First-principles data

HSE06 gives silver metavanadate (C2/m, #12) a computed Eg (direct) of 2.974 eV and a median optical excitation energy of 6.736 eV.